hexagonal BaO [No. 194]; r²SCAN; density 5.12 g/cm³; energy above competing phases 42 meV/atom; cohesive energy 5.16 eV/atom [experimental value: BaO (Fm-3m): cohesive energy 983 kJ/mol (298.15 K, enthalpy of atomisation at 298 K); BaO (cubic, Fm-3m): density 5.992 g/cm³ (single crystal, 298 K)]
Mg4TlAs3 [P4/mmm]; r²SCAN; density 4.39 g/cm³; energy above competing phases 86 meV/atom; cohesive energy 2.77 eV/atom
TlMn3AlO8 [R-3m]; r²SCAN; density 4.62 g/cm³; energy above competing phases 11 meV/atom; cohesive energy 5.05 eV/atom
orthorhombic B₂NbNi [No. 62]; r²SCAN; density 7.48 g/cm³; energy above competing phases 11 meV/atom; cohesive energy 6.53 eV/atom; states at Fermi level 0.43 per eV per atom
Sc2H [P-3m1]; GGA-PBE; density 2.92 g/cm³; energy above competing phases 29 meV/atom; cohesive energy 3.81 eV/atom; states at Fermi level 0.82 per eV per atom
monoclinic Ba₂Fe₂O₅ [No. 11]; r2SCAN+U; density 4.72 g/cm³
cubic Co₂SbSc [No. 225]; GGA-PBE; density 7.88 g/cm³; energy above competing phases 72 meV/atom; cohesive energy 4.62 eV/atom; states at Fermi level 0.20 per eV per atom
Ta5Pd2H5 [I4mm]; r²SCAN; density 14.58 g/cm³; energy above competing phases 64 meV/atom; cohesive energy 5.17 eV/atom; states at Fermi level 0.34 per eV per atom
hexagonal LuRhSn [No. 189]; r²SCAN; density 10.97 g/cm³; energy above competing phases -49 meV/atom; cohesive energy 5.27 eV/atom; states at Fermi level 0.53 per eV per atom
hexagonal Ag₄BaCs [No. 191], spin-unpolarized; r²SCAN; density 5.93 g/cm³; cohesive energy 2.47 eV/atom; states at Fermi level 0.31 per eV per atom
rhombohedral B₅CSc₂Ti₂ [No. 166]; r²SCAN; density 4.03 g/cm³; energy above competing phases 32 meV/atom; cohesive energy 6.53 eV/atom; states at Fermi level 0.26 per eV per atom
Sr2AuAs [Fm-3m]; GGA-PBE; density 6.62 g/cm³; energy above competing phases 8 meV/atom; cohesive energy 3.28 eV/atom
rhombohedral C₆Ca₃Cl₅I [No. 160]; r2SCAN+rVV10; density 2.57 g/cm³; energy above competing phases 29 meV/atom; cohesive energy 5.62 eV/atom; states at Fermi level 0.00 per eV per atom
orthorhombic GeHfS₃ [No. 62]; r2SCAN+rVV10; density 5.02 g/cm³; energy above competing phases 5 meV/atom; cohesive energy 5.19 eV/atom
RuRh7Ga8 [Pm-3m]; r²SCAN; density 10.60 g/cm³; cohesive energy 4.90 eV/atom; states at Fermi level 0.221 per eV per atom
rhombohedral F₆NaPdTl [No. 146]; r²SCAN; density 5.30 g/cm³; energy above competing phases 64 meV/atom; cohesive energy 3.38 eV/atom
rhombohedral BaNi₂O₈V₂ [No. 148]; r²SCAN; density 4.92 g/cm³; cohesive energy 5.72 eV/atom
orthorhombic K₂Te₅ [No. 63]; r2SCAN+rVV10; density 4.63 g/cm³; cohesive energy 2.67 eV/atom
orthorhombic AgO₄Ra₃ [No. 47]; r²SCAN; density 8.55 g/cm³; cohesive energy 4.38 eV/atom; states at Fermi level 0.081 per eV per atom
Hf3Ta2N3 [I4/mmm]; r²SCAN; density 14.53 g/cm³; cohesive energy 7.59 eV/atom; states at Fermi level 0.33 per eV per atom
trigonal Ba₂Cl₂Pd [No. 164]; GGA-PBE; density 4.33 g/cm³; energy above competing phases 126 meV/atom; cohesive energy 3.75 eV/atom
rhombohedral O₆ReV [No. 146]; r2SCAN+rVV10; density 5.90 g/cm³; energy above competing phases 8 meV/atom; cohesive energy 5.77 eV/atom
orthorhombic CaEuK₄Te₄ [No. 23]; GGA-PBE; density 3.15 g/cm³; energy above competing phases 89 meV/atom; cohesive energy 2.90 eV/atom
trigonal Li₂N₂Ti [No. 164]; r²SCAN; density 3.41 g/cm³; cohesive energy 4.71 eV/atom